DFT results

| crystal | space group | system | theory | remark | result |
|---|---|---|---|---|---|
| orthorhombic Cs$_3$Sb$_2$Cl$_9$ | - | - | r²SCAN+rVV10 | - | total (electronic + ionic) dielectric constant 12.1 |
| Cu1 Nb5 | P4/mmm, #123 | - | DFT (r2SCAN) | - | bulk modulus B 174 GPa |
| A15 Mo$_3$Ge | - | neutral Mo vacancy | DFT (r2SCAN) | - | change in net spin moment caused by a single vacancy 0.00 μ_B |
| C2 Y3 | P$\bar{3}$m1, #164 | - | DFT (r2SCAN) | - | magnetization M 0.00 μB per atom |
| Co1 Ge3 Zr1 | Pbcm, #57 | - | DFT (r2SCAN) | the magnetic order is undecided | highest magnetic moment on any atom 0.54 μ_B; μ$_{0M}$ 0.00 T; absolute DOS spin polarization at E$_F$ 0.00 %; min(E$_{non}$-FM) − E$_{FM}$ -1 meV per magnetic atom |
| O3 Sn2 | R$\bar{3}$, #148 | - | G0W0@r²SCAN | - | calculated QP gap at the G0W0 level 4.01 eV |
| Cr1 O6 Re1 Sr1 | P312, #149 | - | hybrid DFT (HSE06) | - | calculated direct band gap 2.44 eV; calculated E$_g$^SOC 2.35 eV |
| MgTa2N3 | P63/mcm | - | r²SCAN with spin-orbit coupling | - | r2SCAN energy distance from E$_F$ to the closest Weyl or Dirac node 0.02 eV; momentum-space distance between the Weyl points closest to the Fermi energy, calculated with r2SCAN 0.00 Å⁻¹ |
| Al1 Fe3 Si5 Ta3 | Immm, #71 | (110) surface | DFT (r2SCAN) | - | surface energy per unit area 2.12 J/m2 |
| Ta5Mo3 | Im-3m | - | DFT (r2SCAN) | - | magnetization M 0.00 μB per atom |
| In4 Ni2 Tm5 | Pbam, #55 | - | DFT (r2SCAN) | 4f moments left out | magnetization M 0.00 μB per atom |
| ZrNi2Si3 | I4/mmm | - | DFT (PBEsol) | - | formation energy from the elements -0.79 eV/atom |